First-principles data

When CrPt₂CoO₄ (space group P-1, triclinic) is calculated with GGA-PBEsol, the magnetization M is 0.00 μ_B/atom.
We ran MS2 on LiFe₆SnGe₃ (space group R3m, rhombohedral) (-0.8% (0001) biaxial strain) and found that its magnetization M is 0.82 μ_B/atom.
We ran PBE+U on CoMnFeO₄ (space group C2/c, monoclinic) and found that its magnetization M is 0.86 μ_B/atom.
We ran GGA-PBEsol on Fe7Co (space group Im-3m) (+2% biaxial strain in the (001) plane, other dimensions held) and found that its magnetization M is 2.28 μ_B/atom.
We ran PBE+U on KV₃Ge₂O₉ (space group P6₃/mmc, hexagonal) and found that its magnetization M is 0.40 μ_B/atom.
We ran GGA-PBEsol on Ce3TaO6Cl3 (space group P63/m) (+0.8% biaxial strain in the (0001) plane) and found that its magnetization M is 0.15 μ_B/atom.
We ran GGA-PBEsol on La₂MnAlO₆ (space group P4/mmm, tetragonal) (remark: doubtful) and found that its magnetization M is 0.35 μ_B/atom.
We ran r²SCAN on Cr2HF (space group P-4m2) (remark: not the ground state) and found that its magnetization M is 1.55 μ_B/atom.
When YbCrMnBi₂ (space group P3m1, trigonal) is calculated with GGA-PBE (remark: 4f moments left out), the magnetization M is 0.09 μ_B/atom.
When CuZnO₂ (space group P-4m2, tetragonal) is calculated with r²SCAN, the magnetization M is 0.25 μ_B/atom.
When MgCo₃O₄ (space group Cm, monoclinic) is calculated with GGA-PBE, the magnetization M is 1.12 μ_B/atom.
When TiWCo₄ (space group F-43m, cubic) is calculated with GGA-PBEsol, the magnetization M is 0.21 μ_B/atom.